First-principles data

* clean GaAs(110), strained by −3.0% in its plane, neutral Zn atom on Ga's site, 1.27 nm² cell: r²SCAN+rVV10 Bader charge of the Zn atom in the top atomic layer 0.52 e, Bader charge of Zn in the first subsurface layer 0.53 e, QTAIM charge of the Zn atom in the third atomic layer 0.56 e, Bader charge of the Zn atom in the fourth atomic layer 0.57 e, q_Bader(Zn), sixth atomic layer 0.57 e